[DFT-PBE] ordered InSb0.75As0.25 (space group P-43m): energy relative to the composition-weighted average of InAs and InSb in their F-43m forms = 15.01 meV atom⁻¹
[DFT (r2SCAN)] In2SbAs (space group P-4m2) (remark: doubtful: it includes the strain energy of another functional's geometry): energy relative to the composition-weighted average of InAs and InSb in their F-43m forms = 24.61 meV atom⁻¹